Computed values

Compound	Symmetry	Case	Functional	Remark	Result
monoclinic AlGa2NO7	Cm, #8	-	HSE06+BSE	-	ground-state direct-exciton binding energy 3.003 eV; lowest bright exciton energy 3.294 eV
orthorhombic Mg3Ti3In2	Amm2, #38	-	GGA-PBEsol	-	cell parameter a 4.736 Å; lattice parameter b 6.109 Å; c lattice constant 10.56 Å; crystallographic density Dx 4.850 g/cm³; nearest-neighbor distance averaged over all atoms 2.878 Å
RbNaCdO2	C2/m	-	GGA-PBEsol	doubtful	mean electronic dielectric constant ε∞ 4.080; orientationally averaged refractive index in the long-wavelength limit 2.020
tetragonal Ba2Zn2AsSbF2	P4mm, #99	-1% [100] uniaxial strain	PET-MAD-S 1.6 (machine-learned potential)	without LO-TO splitting	top zone-centre optical mode 258 1/cm
hexagonal HfMoNi6	P-6m2, #187	-	r²SCAN	-	average DOS within approximately ±0.2 eV of the Fermi level 0.684 states/eV per atom
hexagonal LaCO3F	P-62m, #189	-	r2SCAN-L	-	volume 12.4 Å³/atom
rhombohedral PbSi3Ge4	R3m, #160	-2.25% (0001) biaxial strain	r²SCAN	-	strain component in the direction normal to (0001) 1.265 %
VCo2Zn	Fm-3m	-	RPA@PBEsol	doubtful: it includes the strain energy of another functional's geometry	ΔHf -0.14 eV atom⁻¹
trigonal Pb2Si	P3m1, #156	-	r²SCAN	-	volume 33.7 Å³/atom
trigonal ordered Sn0.5Si0.5C3	P3m1, #156	-	PET-OMat-S (machine-learned potential)	-	ΔHf 0.95 eV atom⁻¹
B1 BaTe	-	-	LAK	without LO-TO splitting	top zone-centre optical mode 90 1/cm
monoclinic ZrNbSi2O7	C2, #5	-	HSE	doubtful: a missing or small moment may come from starting with too little spin, or none	average DOS within approximately ±0.4 eV of the Fermi level 0.242 states/eV per atom
cubic RhAsS	P213, #198	-	PBEsol+DMFT	-	largest long-lived d-shell local moment in the paramagnetic state 0.000 μ_B; maximum instantaneous local moment of a d shell 1.179 μ_B
Ge4RuP4	P1	-3% biaxial strain in the (001) plane	vdW-DF3-opt2	-	volume 17.5 Å³/atom
orthorhombic ZrTiGe2O8	Immm, #71	5 GPa	HSE	-	calculated band gap 3.22 eV
rhombohedral Sc3In3YN7	R3m, #160	-	mBEEF	-	calculated direct band gap 2.386 eV
cubic Cs2SrOsO6	Fm-3m, #225	with the lattice vectors of Rb2SrOsO6	GGA-PBEsol	doubtful	mean electronic dielectric constant ε∞ 4.718; orientationally averaged refractive index in the long-wavelength limit 2.172
tetragonal ZrNiCuSi2	I-4m2, #119	-	LAK	-	average DOS within approximately ±0.2 eV of the Fermi level 0.258 states/eV per atom
tetragonal KNaCdSe2	I-4m2, #119	-	r²SCAN	-	volume 28.3 Å³/atom
cubic ScRhNiHg	F-43m, #216	-	vdW-DF-cx	-	volume 15.7 Å³/atom
Sr2Ag	Pnnm	-	OFR2	-	average DOS within approximately ±0.2 eV of the Fermi level 0.719 states/eV per atom
kesterite Cu2ZnSnS4	-	-1.2% (001) biaxial strain	PBEsol+D3(BJ)	-	calculated direct band gap 0.323 eV
hexagonal CaPdO3	P6322, #182	-	GGA-PBEsol	-	elastic constant C33 304.0 GPa; elastic constant C44 48.91 GPa; Hill-averaged Poisson ratio 0.309; polycrystalline longitudinal sound velocity 5.879 km s⁻¹; polycrystalline transverse sound velocity 3.089 km s⁻¹; Debye temperature from elastic wave velocities 433.6 K
hexagonal Ti6AuAs2	P-62m, #189	-	GGA-PBEsol	-	bulk modulus B 148 GPa
rhombohedral YAuSTe	R-3m, #166	-	rVV10	-	min. optical phonon freq. at Γ (imag. as negative) 22.06 1/cm
cubic PtGe2	Fm-3m, #225	-	r²SCAN	-	ΔHf -0.27 eV atom⁻¹
tetragonal TiGeO4	I-4m2, #119	-2% (001) biaxial strain	r²SCAN	-	volume 10.9 Å³/atom
rhombohedral Cd3HgSeTe3	R3m, #160	-	HSE	-	calculated band gap 0.82 eV
cubic Cs2SrHgCl6	Fm-3m, #225	-	DD-RSH-CAM	-	calculated band gap 5.89 eV
trigonal PbAs2O6	P-31m, #162	-	PET-OMat-S (machine-learned potential)	-	direction-averaged lattice contribution to the thermal conductivity at 300 K 6.561 W/mK; phonon thermal conductivity κph in the plane normal to c at 300 K 8.383 W/mK; lattice thermal conductivity parallel to c (300 K) 2.917 W/mK; κl,avg (300 K, no isotope scattering) 6.574 W/mK
Ta2Nb2Ru	I4/mmm	-	HSE	-	average DOS within approximately ±0.4 eV of the Fermi level 0.480 states/eV per atom
monoclinic SbS2	C2/m, #12	(001) in-plane biaxial strain of +1%, no out-of-plane cell relaxation	r2SCAN+D3(BJ)	-	min. optical phonon freq. at Γ (imag. as negative) 18.79 1/cm